Computed values

Calculations on a Ga atom (bonded to 5 O; 3.76 Å from the defect) at an O vacancy (charge +2; the missing O was bonded to 1 In and 2 Ga; nearest metals Ga at 1.9 Å, Ga at 2.3 Å, In at 2.5 Å, In at 3.0 Å and Ga at 3.2 Å) in amorphous indium gallium zinc oxide with an atomic ratio of In:Ga:Zn = 2:3:1 with DFT-r2SCAN (remark: not checked against measurements; a learned potential made the glass; without the cell's charged background, about 0.2 eV higher per unit of positive charge; with the core hole its sign may differ) yield an initial-state Ga 1s binding-energy shift (relative to its element's mean in the defect-free film) of 0.08 eV and an initial-state Ga 1s binding-energy shift (relative to the same atom without the defect) of 0.51 eV. With PBEsol ΔSCF on HSE06 geometries, we obtain for a Si atom (bonded to 1 O at 1.70 Å and 2 Si at 2.42 to 2.43 Å; 0.0 Å from the defect's centre; 0.1 Å into the Si from the Si/SiO2 interface at the channel's lower face) at a Si dangling bond (backed by two Si and one O) (charge -1; 0.1 Å into the Si from the Si/SiO2 interface at the channel's lower face) in a stack of Si(001)/SiO2/ZrO2 stack (remark: atoms' shifts narrowly missed their lab check; one small model of the interface; the frozen core made Si's shifts 12% too large in test molecules) a core-level Si 2p binding-energy shift (relative to the mean line inside the Si without the defect) of -0.41 eV, an initial-state part of the Si 2p shift (relative to the mean line inside the Si without the defect) of -0.70 eV and a final-state (screening) part of the Si 2p shift (relative to the mean line inside the Si without the defect) of 0.29 eV. Calculations on the F_O-v_Ga associate in β-Ga2O3 in C2/m (Ga site with 4 O neighbours at a mean 1.84 Å and O site with 3 Ga neighbours at a mean 1.91 Å, magnetic moment 2 μ_B at q = 0 and 1 μ_B at q = -1) with DD-r2SCAN (remark: such values missed their lab check) yield an emission width at 0 K (electron capture at charge 0) of 0.70 eV. With HSEsol, we obtain for In on Sn's site next to Sb on Sn's site in rutile SnO2 in P42/mnm (in its lowest form at each charge) (remark: not checked against measurements) a transition level above valence band (+1/0) of 0.18 eV, a pressure coefficient of the transition level's height above the valence band (+1/0) of -6 meV/GPa and a pressure coefficient of the transition level's depth below the conduction band (+1/0) of 59 meV/GPa. Calculations on an O atom (bonded to 1 In, 1 Ga and 1 Zn; 3.79 Å from the defect) at interstitial H (charge -1; as a hydroxyl; nearest metals Ga at 2.4 Å, In at 2.7 Å, In at 2.7 Å, In at 2.9 Å and In at 3.1 Å) in amorphous indium gallium zinc oxide with an atomic ratio of In:Ga:Zn = 4:1:1 with HSE06 on r2SCAN geometries (remark: such values missed their lab check; a learned potential made the glass; metals trap two of the electrons, and in HSE06 such forms are almost never as stable as charge +1; includes a lasting rearrangement of the glass) yield a quadrupole coupling C_Q of ¹⁷O of 5.32 MHz. With HSE06 ΔSCF on r2SCAN geometries, we obtain for the F_O-v_Ti associate in rutile TiO2 in P42/mnm (charge -3, atom: Ti with 5 O at 1.78 to 2.10 Å and 1 F at 1.95 Å, 1.9 Å from the defect) (remark: such values missed their lab check, which had only other elements) a core-level Ti 2p binding-energy shift (relative to the perfect crystal) of -0.16 eV. Calculations on a Si vacancy near the interface of SiO2 on relaxed Si0.5Ge0.5(001) (3.3 Å into the Si0.5Ge0.5 from interface 2, at a site bonded to 2 Ge + 2 Si) with DFT-r2SCAN (remark: one site in one model; a nearby site is lower; a lower state of another sort isn't counted; the same calculation in HSE06 missed its lab check) yield a transition level above valence band of Si0.5Ge0.5 (-1/-2) of 0.59 eV. With rev-vdW-DF2 on r2SCAN+rVV10 geometries, we obtain for one Ar atom in a-Na2Si2O5 (at one cell's bottleneck, in a ring of 4 Na, 3 Si and 7 O atoms, centred 0.98 Å from the nearest atom of the undisturbed glass, closest contact Ar to O 2.71 Å) (remark: not checked against measurements; a learned potential made the glass; bonds of the glass change) a barrier to permeation (highest point of the easiest path through the glass, relative to the free gas) of 1.74 eV and a barrier to diffusion (highest point of the easiest path through the glass, relative to the lowest site) of 1.53 eV. Calculations on Al on Zr's site next to interstitial F in monoclinic ZrO2 in P21/c (charge -1, spin 1/2, about C1 symmetry, nucleus: Zr with 8 O at 2.05 to 2.36 Å, 2.23 Å from the atom with the most spin) with DFT-HSE06 (remark: this charge is never the stable one) yield a quadrupole coupling eQVzz/h of ⁹¹Zr of 24.6 MHz, a field-gradient asymmetry η of 0.66, a net spin on the atom (in its Voronoi cell) of -0.015 electrons, a net s spin on the atom (in its PAW sphere) of -0.003 electrons, a net p spin on the atom (in its PAW sphere) of -0.001 electrons and a net d spin on the atom (in its PAW sphere) of -0.011 electrons. Calculations on an O atom (bonded to H and C; donating an H bond to N) of intact adsorbed HCOOH on pristine GaN(10-10) (adsorption density 1.01 nm⁻²) with PBEsol ΔSCF on r2SCAN+rVV10 geometries (remark: not checked against measurements; at best metastable, as a reacted form is lower) yield a core-level O 1s binding-energy shift (relative to O bonded to H and C in gaseous HCOOH) of -3.84 eV. With r2SCAN with semicore states, we obtain for an O atom (bonded to 5 Zn at 1.96 to 2.37 Å) in a-GaZnO (Ga:Zn = 1:5) (melt-quench model no. 6, without defects) (remark: such values missed their lab check; a learned potential made the glass) a quadrupole coupling C_Q of ¹⁷O of -2.64 MHz. Calculations on an excess sulfur atom in a-W2N (mean of the supercells, without zero-point correction) with RPBE on rescaled r2SCAN geometries (remark: not checked against measurements; a site's energy may be too low, if the glass itself settled; the glass itself settled at a saddle, which makes this unsure; a cell of the glass isn't fully settled; the settled glass's own saddles weren't calculated, which makes the barrier unsure; a most stable site has a host atom moved to another place, and a lower one may have been missed; an unconverged hop may be higher; leaves out a cell with no converged saddle; for H in metallic glasses such barriers are mostly above the measured ones; a learned potential made the glass) yield an activation energy of diffusion of 3.51 eV. With HSE06 ΔSCF on r2SCAN+rVV10 geometries, we obtain for an N atom (in CH6AlN2; bonded to H, N and Al; accepting an H bond from O) of the adsorbed product of the step O-AlMe2* + N2H4 → O-AlMe(NHNH2)* + CH4 (earlier: AlMe3 monomer binds at O-H and loses Me as CH4) on α-cristobalite SiO2(101) surface with 4.9 single silanol groups per nm² (adsorption density 0.61 nm⁻²) (remark: not checked against measurements; the product may have lower forms) a core-level N 1s binding-energy shift (relative to N bonded to 2 H and N in gaseous N2H4) of -0.88 eV. Calculations on the reaction Ta((CH3)3CN)(N(CH3)2)3(NH2)* + H* → Ta((CH3)3CN)(N(CH3)2)2(NH2)* + HN(CH3)2* on N-terminated ε-TaN(10-11) with harmonic transition-state theory on r2SCAN+rVV10//rev-vdW-DF2 (remark: the same calculation in rev-vdW-DF2 missed its lab check on barriers; only an estimate, as no saddle converged; further bonds break past the saddle) yield a log10 of the forward rate constant in s⁻¹ (200 °C, per site at unit coverages) of -8.7, a log10 of the forward rate constant in s⁻¹ (300 °C, per site at unit coverages) of -4.9, a log10 of the forward rate constant in s⁻¹ (400 °C, per site at unit coverages) of -2.2 and a log10 of the backward rate constant in s⁻¹ (300 °C, per site at unit coverages) of -13.5. Calculations on an O vacancy with added 2 H near the interface of SiO2 on the polar faces of 4H-SiC (model 3) (0.8 Å into the amorphous SiO2 from interface 1, the Si face, (0001), of 4H-SiC against SiO2) with TASK (remark: one site in one model; shallow levels aren't counted) yield a stable charge with the Fermi level at the VBM of 4H-SiC of 2 e and a stable charge with the Fermi level at the CBM of 4H-SiC of 0.00 e. With r2SCAN with semicore states, we obtain for an O atom (bonded to 1 Ga and 2 Zn at 1.85 to 1.97 Å) in amorphous indium gallium zinc oxide with an atomic ratio of In:Ga:Zn = 1:3:6 (melt-quench model no. 8, without defects) (remark: such values missed their lab check; a learned potential made the glass) a quadrupole coupling C_Q of ¹⁷O of 5.34 MHz.